Calculated properties

Within DFT-r2SCAN, the Au interstitial in ordered Mg₀.₅Zn₀.₅O in Pmc2₁, no. 26 (ordered phase of the alloy) is found to have a Bader charge of the Au atom (defect charge +2) of 0.55 e and a Bader charge of the Au atom (defect charge +1) of 0.22 e.
Within DFT-HSE06, a threefold-coordinated Ga with a dangling bond, bonded to two As and one O, near the interface of Al₂O₃ on the cation-terminated In₀.₅Ga₀.₅As(001) surface (0.5 Å into the In0.5Ga0.5As from interface 1, the upper cation-terminated (001) face of In0.5Ga0.5As against Al2O3, total charge 0, reaction: Ga-H + HF → Ga-F + H2) (remark: one path at one site in one model; not checked against measurements) is found to have an energy of the initial state relative to the neutral passivated site alone and HF in the gas of -0.19 eV, an energy of the transition state relative to the neutral passivated site alone and HF in the gas of 0.28 eV, an energy of the final state relative to the neutral passivated site alone and HF in the gas of -0.67 eV and a reaction energy from separated reactants to separated products of -0.76 eV.
Within detailed balance with unit sticking on rev-vdW-DF2, RhCp(CO)2 adsorbed on Rh(100) (remark: this method missed its lab check on binding energies; an adsorbate's ring lies on the surface, and has nearly left its metal) is found to have a log10 of the desorption rate constant in s⁻¹ (200 °C) of -25.5, a log10 of the desorption rate constant in s⁻¹ (300 °C) of -17.8 and a log10 of the desorption rate constant in s⁻¹ (400 °C) of -12.4.
The reaction Ge-H* + TiCl4 → Ge-TiCl3* + HCl (ligand exchange on a hydrogen-ended surface) on H-passivated Ge(111), one H per top Ge (cell cross-section 1.25 nm² parallel to the surface) was studied in rev-vdW-DF2//r²SCAN+rVV10 (remark: not checked against measurements), where its adsorption energy before reaction (negative if bound) equals -0.29 eV, its reaction energy (from the separated reactants to the separated products) equals 0.82 eV, its reaction energy (from the separated reactants to the adsorbed products, before desorption) equals 0.65 eV and its desorption energy of the gaseous product equals 0.16 eV.
Within r²SCAN+rVV10//rev-vdW-DF2, the reaction Al(N(CH3)2)I2* → AlI2* + N(CH3)2* on Al/Cu-terminated η2-CuAl(001) (axes b < c < a) (remark: the same calculation in rev-vdW-DF2 missed its lab check; the saddle has no imaginary mode on a rigid slab) is found to have an activation barrier from the adsorbed reactant of 1.17 eV and an energy of the transition state relative to the gas-phase reactant of -1.81 eV.
The complex formed by a vacant N site and a Si-for-Al substitution in AlN (charge +1, spin 1/2, about Cs symmetry, nucleus: Al with 3 N at 1.88 to 1.90 Å, 3.19 Å from the atom with the most spin, mean of 2 alike) was studied in DFT-HSE06 (remark: the isotropic part lacks core polarization), where its isotropic ²⁷Al hyperfine coupling a equals 86.5 MHz and its axial ²⁷Al hyperfine coupling b (A∥ = a + 2b) equals 7.92 MHz.
the reaction AlH(CH3)2* → AlH(CH3)* + CH3* on Al-terminated RuAl(100) precovered with 1.9 chd per nm² (1.61 nm² cell, chd: 1,3-cyclohexadiene) was studied in RPBE//rev-vdW-DF2, where its activation barrier from the adsorbed reactant equals 0.90 eV, its reverse activation barrier from the separately adsorbed products equals 0.75 eV and its energy of the transition state relative to the gas-phase reactant equals -0.12 eV.
a dangling bond on a Si atom bonded to three N, with F added, near the interface of Si₃N₄ on the polar orientations of GaN (a-Si₃N₄/GaN(0001̄) N-face, interface 2, 5.1 Å into the a-Si₃N₄) was studied in DFT-HSE06 (remark: one site in one model; the site was built around H, so may be tight; a lower structure may be missing; not checked against measurements), where its binding energy (positive if bound) relative to a free F atom (charge 0 before and after) equals 6.49 eV, its binding energy (positive if bound) relative to a free F atom (Fermi level at the VBM of GaN) equals 4.89 eV, its binding energy (positive if bound) relative to a free F atom (Fermi level at mid-gap of GaN) equals 6.49 eV and its binding energy (positive if bound) relative to a free F atom (Fermi level at the CBM of GaN) equals 6.19 eV.
Within harmonic transition-state theory on optB88-vdW//rev-vdW-DF2, the reaction Al(C2H5)* + H* → Al* + C2H6* on Al/Cu-terminated θ-CuAl2(101) (remark: the same calculation in rev-vdW-DF2 missed its lab check on barriers) is found to have a log10 of the forward rate constant in s⁻¹ (200 °C, per site at unit coverages) of -3.5, a log10 of the forward rate constant in s⁻¹ (300 °C, per site at unit coverages) of -0.7, a log10 of the forward rate constant in s⁻¹ (400 °C, per site at unit coverages) of 1.3 and a log10 of the backward rate constant in s⁻¹ (300 °C, per site at unit coverages) of -2.2.
Within r²SCAN+rVV10, the reaction OH* + CF3COOH → O2CCF3* + H2O (surface group's replacement) on hydroxylated monoclinic ZrO2(-111), with 4.5 bridging OH per nm² (1.33 nm² cell) (remark: not checked against measurements; a barrierless path may exist; a higher saddle may lie on the way; a lower path may exist; the product isn't quite the equation's; the saddle covers only a later part of the step; the saddle covers only part of the step) is found to have a reverse barrier (from the adsorbed products) of 0.24 eV.
The recoil ejection of O from the surface of bare bixbyite Y2O3(111) (T = 0 K, cell area A = 1.94 nm², E_recoil = 11.09 eV, outward and ⊥ surface, O bound to 4 substrate Y atoms, height −1.36 Å relative to the topmost atom, single trajectory) was studied in r²SCAN molecular dynamics, where its force pulling the O back (at 42.55 fs) equals 1.12 eV/Å, its force pulling the O back (at 52.71 fs) equals 0.86 eV/Å, its force pulling the O back (at 63.98 fs) equals 0.61 eV/Å and its force pulling the O back (at 74.17 fs) equals 0.39 eV/Å.
Within r²SCAN on HSE06 geometries, the complex formed by a Zn-for-Al substitution and a C-for-O substitution in sapphire (Al₂O₃) (charge -1, spin 1, about C1 symmetry, nucleus: O with 3 Al at 1.82 to 1.93 Å and 1 Zn at 1.96 Å, 2.88 Å from the atom with the most spin) is found to have a quadrupole coupling eQVzz/h of ¹⁷O of 2.15 MHz and a net spin on the atom (in its Voronoi cell) of 0.040 electrons.
One impact of a neutral 35 eV Ar atom on bare TiN(100) (incident along the normal, on a line that passes 1.08 Å from N at the top and 1.12 Å from Ti 0.2 Å below the top, slab at 0 K, depths below the host's highest atom, negative above it) was studied in r²SCAN molecular dynamics (remark: one trajectory, not a mean), where its depth of the projectile (at 30.2 fs) equals -0.62 Å, its depth of the projectile (at 50.6 fs) equals -0.30 Å, its depth of the projectile (at 104.2 fs) equals -1.29 Å, its depth of the projectile (at 135.1 fs) equals -2.57 Å, its depth of the projectile (at 149.7 fs) equals -3.22 Å and its depth of the projectile (at 178.3 fs) equals -4.52 Å.
Within BEEF-vdW on rev-vdW-DF2 geometries, an ordered monolayer of the carboxylic acid C13H10O2 (R-COOH → RCOO* + ½ H2, R = biphenyl-4-yl) on bare Ag(111) (3.47 molecules per nm², 1 per cell) (remark: this kind of calculation missed its lab check; such changes were mostly too negative) is found to have a change in work function on coating of -0.18 eV.
the reaction Co(Me-amd)* → Co* + Me-amd* on Co(0001) (Me-amd: N,N'-dimethylacetamidinate) was studied in harmonic transition-state theory on r²SCAN+rVV10//rev-vdW-DF2 (remark: the same calculation in rev-vdW-DF2 missed its lab check on barriers; the saddle has no imaginary mode on a rigid slab), where its log10 of the forward rate constant in s⁻¹ (200 °C) equals 9.8, its log10 of the forward rate constant in s⁻¹ (300 °C) equals 10.4, its log10 of the forward rate constant in s⁻¹ (400 °C) equals 10.8 and its log10 of the backward rate constant in s⁻¹ (300 °C, per site at unit coverages) equals 9.3.
A surface Hf atom (bonded to 5 O, and to Cl of the adsorbate; 0.7 Å below the adsorbate-free surface's top heavy atom) beside reacted TaCl5 (split into Cl4Ta (on Hf and O) and Cl (on Hf)) on clean (001)-oriented monoclinic HfO₂ surface (0.95 nm⁻² coverage) was studied in PBEsol ΔSCF on r²SCAN+rVV10 geometries (remark: its lab check passed, but had no case like this; the surface is metastable, as it has a lower form; its calibration, in a metal, may not carry over; other products may be lower; less sure for a transition metal in a compound), where its core-level Hf 4f7/2 binding energy (from the vacuum level of the adsorbate-free surface, calibrated to one measured line) equals 21.94 eV.
The etch step *Zn + *SH + HCl(g) → *Zn-Cl + H2S(g) (HCl turning SH into H2S; once the site has reacted with 1 HCl) on zinc blende ZnS(110), unpassivated (simulation cell with a 1.22 nm² cross-section parallel to the surface) was studied in transition-state theory on RPBE//r²SCAN+rVV10 (remark: not checked against measurements; a barrierless path may exist), where its log10 of the rate of crossing the barrier in s⁻¹ (from the gas at 1 Torr, per free site, 25 °C) equals -9.8, its log10 of the rate of crossing the barrier in s⁻¹ (from the gas at 1 Torr, per free site, 250 °C) equals -4.7, its log10 of the rate of crossing the barrier in s⁻¹ (from the gas at 1 Torr, per free site, 600 °C) equals -2.0 and its log10 of the rate constant of crossing the barrier in s⁻¹ (from the adsorbed state, 25 °C) equals -2.1.
Within rev-vdW-DF2, Cl diffusion along the coincidence interface of Ir(111) with two sheets of graphene (13:16 interface supercell, layers twisted by 13.9°, graphene lattice strained -0.5% and -0.5%) (remark: the same calculation in r2SCAN missed its lab check; an idealized interface) is found to have an activation energy including any defect formation (along [-101]) of 0.59 eV, an activation energy including any defect formation (along [1-21]) of 0.59 eV, an activation energy in the easiest direction minus the bulk's of -2.60 eV and an activation energy in the easiest direction minus the bulk's, plus the segregation energy of -6.79 eV.
The reaction H* + H* → H2(g) (recombinative desorption) at two top atoms that face each other across a trough (Ga-H and N-H) on otherwise adsorbate-free GaN(101̄0) surface (cell cross-section 1.32 nm² parallel to the surface) was studied in RPBE//r²SCAN+rVV10 (remark: not checked against measurements), where its reaction energy (to the separated products) equals 1.12 eV, its reaction energy (to the adsorbed products, before desorption) equals 1.16 eV and its desorption energy of the gaseous product equals -0.04 eV.
A Ga atom (bonded to 4 O; 2.93 Å from the defect) at an O vacancy (charge +2; the missing O was bonded to 3 Ga; nearest metals Ga at 2.2 Å, Ga at 2.6 Å, Ga at 2.9 Å, Ga at 3.1 Å and Ga at 3.1 Å) in non-crystalline In-Ga oxide of metal composition In:Ga = 1:5 was studied in LAK on r²SCAN geometries (remark: such values missed their lab check; a learned potential made the glass; the sign means little, as η is near 1), where its quadrupole coupling C_Q of ⁷¹Ga equals -12.4 MHz.
The complex formed by the N interstitial and a P-for-Si substitution in 4H-SiC (4H polytype, charge +1, C1 symmetry, local vibrational mode: the 4th highest of 4, in a phonon gap) was studied in DFT-r2SCAN, where its share of the mode's kinetic energy (on the defect's P) equals 0.05 and its share of the mode's kinetic energy (on a nearby Si) equals 0.04.
Within DD-PBE0 on HSE06 geometries, the Cu interstitial in Si (charge 0, spin 1/2, about Td symmetry, nucleus: Si with 4 Si at 2.36 Å, 7.09 Å from the atom with the most spin, mean of 4 alike) (remark: probably depends on the cell's size; rough, as it's sensitive to the k-mesh; the isotropic part lacks core polarization) is found to have an isotropic ²⁹Si hyperfine coupling a of -6.49 MHz and an axial ²⁹Si hyperfine coupling b (A∥ = a + 2b) of -0.06 MHz.
The band of the Hf-O stretch of OH bonded to Hf (mixed with the motion of the slab's own bonds; one mode per cell) at the reacting site after the step O-HfBr3* + H2O → O-HfBr2(OH)* + HBr (earlier: HfBr4 binds at O-H and loses Br as HBr) on hydroxylated (101) face of α-cristobalite SiO₂ with 4.9 OH nm⁻² present as single silanols (cell covering 1.6 square nanometres) was studied in DFT-PBEsol (remark: not checked against measurements; the product may have lower forms; less sure, as it couples to atoms that were held), where its infrared intensity (per cell, field normal to the surface) equals 2.9 km/mol.
An O atom (bonded to 2 In and 2 Zn at 1.98 to 2.23 Å) in non-crystalline In-Zn oxide of metal composition In:Zn = 1:2 (pristine structure from quench run 4) was studied in DFT-r2SCAN (remark: such values missed their lab check; a learned potential made the glass; the sign means little, as η is near 1), where its quadrupole coupling C_Q of ¹⁷O equals 2.35 MHz and its field-gradient asymmetry η equals 0.94.